[r2SCAN+SOC] orthorhombic Pb2Sn2Se3Te in Pmmm, neutral Te vacancy defect, relative to the pure elements, supercell of 32 atoms (remark: doubtful: it includes the strain energy of another functional's geometry): formation energy = 1.99 eV